α-cristobalite SiO2(101) with 4.9 single silanols per nm², band of the O-H stretch of weakly hydrogen-bonded OH bonded to Hf and Si (one mode per cell) at the reacting site after the step O-HfI3* + H2S → O-HfI2(SH)* + HI (earlier: HfI4 binds at O-H and loses I as HI), 1.6 nm² cell / rev-vdW-DF2 (remark: not checked against measurements; the product may have lower forms) / infrared intensity (per cell, field normal to the surface) 0.3 km/mol